DFT results

orthorhombic AlMg₂Zn in No. 47
functional: DFT-r2SCAN
ratio of absorption cross-section to particle volume for a small sphere suspended in water at wavelengths of 400 to 700 nm: 5.7 μm²/μm³
ratio of absorption cross-section to particle volume for a small sphere suspended in water at wavelengths of 700 to 1350 nm: 2.2 μm²/μm³

CaPdAu in Imma
functional: DFT-r2SCAN
occupation n_4d per Pd atom: 9.5
occupied Pd 4d band center relative to the Fermi level: -2.78 eV
occupation n_5d per Au atom: 9.7
occupied Au 5d band center relative to the Fermi level: -4.92 eV

orthorhombic Ga₂InMg in No. 59
functional: DFT-r2SCAN
Mg–Ga nearest-neighbor distance: 2.90 angstrom
In–Ga nearest-neighbor distance: 3.10 angstrom

KYb(C2O4)2·4H2O in C2/c
functional: r²SCAN+rVV10
formation energy per atom: -1.48 eV per atom